Calculations on the gas-phase reaction AlH2(NH2) → AlH(NH2) + H with PBE0-D3(BJ) yield an Al-H bond length to the leaving ligand in the reactant of 1.582 Å, a total Mayer-Wiberg bond order to the leaving ligand of 0.92, a relaxed bond force constant k_relaxed for the bond that dissociates of 214 N/m, a total Bader charge of the departing ligand in the reactant complex of -0.74 e and a De (frozen fragment geometries) of 354 kJ mol⁻¹.
Calculations on single Cs atom on freestanding 1H-MoSe2 monolayer with one Se vacancy in the top Se layer with rev-vdW-DF2 on r2SCAN+rVV10 geometries (remark: the same calculation in r2SCAN+rVV10 missed its lab check) yield an E_bind at the most favourable binding site, free-atom reference, positive when bound of 2.59 eV, a transition-state energy for penetration relative to the free atom of 6.68 eV, a most favourable site energy, adatom on the perfect sheet taken as zero of -1.12 eV and a relative energy of the pass-through transition state (zero: adatom on pristine sheet) of 8.15 eV.